RPBE ΔSCF on r²SCAN+rVV10 geometries run on Ru(0001) surface with a 1/4 ML p(2×2) oxygen adlayer in hcp hollow sites, C atom (bonded to 2 F, and to 2 Ru of the surface) of intact adsorbed CF2, coverage 0.99 per nm² (remark: not checked against measurements; at best metastable, as a reacted form is lower) finished: work-function-corrected C 1s binding energy shift vs. C with 2 bonded F neighbours in CF2 vapour (Φ of the adsorbate-free surface added) = -6.13 eV